First-principles data

PBEsol gives PbTiO3 (P4mm) (at 12 GPa) (remark: doubtful) a CBM effective mass of 0.65 m₀.